DFT results

intermetallic Ca<sub>2</sub>Zn<sub>3</sub>Ga [Cm]; r²SCAN; absorptive part of the interband relative permittivity at 0.5 eV: 49; absorptive part of the interband relative permittivity at 0.75 eV: 46; absorptive part of the interband relative permittivity at 1 eV: 45; absorptive part of the interband relative permittivity at 1.25 eV: 27; absorptive part of the interband relative permittivity at 1.5 eV: 26; absorptive part of the interband relative permittivity at 2 eV: 25
intermetallic Pd<sub>3</sub>AuAl<sub>4</sub> [R3]; r²SCAN; absorptive part of the interband relative permittivity at 3 eV: 18; absorptive part of the interband relative permittivity at 5 eV: 6.4
Y6SnBi2Te3 [C2/m]; r²SCAN+rVV10; absorptive part of the interband relative permittivity at 0.5 eV: 2.4; absorptive part of the interband relative permittivity at 0.75 eV: 0.77; absorptive part of the interband relative permittivity at 1 eV: 2.5; absorptive part of the interband relative permittivity at 1.25 eV: 4.5; absorptive part of the interband relative permittivity at 1.5 eV: 5.7; absorptive part of the interband relative permittivity at 2 eV: 9.0
La<sub>4</sub>SbAs<sub>2</sub>Se [P2/m]; r²SCAN+rVV10; absorptive part of the interband relative permittivity at 0.5 eV: 1.2; absorptive part of the interband relative permittivity at 0.75 eV: 0.52; absorptive part of the interband relative permittivity at 1 eV: 0.44; absorptive part of the interband relative permittivity at 1.25 eV: 1.0; absorptive part of the interband relative permittivity at 1.5 eV: 2.7; absorptive part of the interband relative permittivity at 2 eV: 6.6
intermetallic NiPtCuIn [F-43m]; r²SCAN; absorptive part of the interband relative permittivity at 0.5 eV: 18; absorptive part of the interband relative permittivity at 0.75 eV: 14; absorptive part of the interband relative permittivity at 1 eV: 16; absorptive part of the interband relative permittivity at 1.25 eV: 13; absorptive part of the interband relative permittivity at 1.5 eV: 13; absorptive part of the interband relative permittivity at 2 eV: 14
ScZrZn4 [F-43m]; r²SCAN; absorptive part of the interband relative permittivity at 3 eV: 9.2; absorptive part of the interband relative permittivity at 5 eV: 9.6
Th6Mn23 [Fm-3m]; r²SCAN; absorptive part of the interband relative permittivity at 0.5 eV: 77; absorptive part of the interband relative permittivity at 0.75 eV: 59; absorptive part of the interband relative permittivity at 1 eV: 44; absorptive part of the interband relative permittivity at 1.25 eV: 38; absorptive part of the interband relative permittivity at 1.5 eV: 37; absorptive part of the interband relative permittivity at 2 eV: 24
intermetallic Ba<sub>3</sub>ScIn<sub>4</sub> [P4/mmm]; r²SCAN; absorptive part of the interband relative permittivity at 3 eV: 8.3; absorptive part of the interband relative permittivity at 5 eV: 6.1
intermetallic Sr<sub>2</sub>Ni<sub>2</sub>Cu [R-3m]; r²SCAN+rVV10; absorptive part of the interband relative permittivity at 3 eV: 5.7; absorptive part of the interband relative permittivity at 5 eV: 2.7
intermetallic Zn<sub>7</sub>Al<sub>6</sub> [R-3m]; r²SCAN; absorptive part of the interband relative permittivity at 3 eV: 6.1; absorptive part of the interband relative permittivity at 5 eV: 1.3
intermetallic Ag<sub>4</sub>ZnIn [C2/m]; r²SCAN; absorptive part of the interband relative permittivity at 3 eV: 8.6; absorptive part of the interband relative permittivity at 5 eV: 3.0
Ti5Mn3 [P4/mmm]; r²SCAN; absorptive part of the interband relative permittivity at 3 eV: 25; absorptive part of the interband relative permittivity at 5 eV: 9.4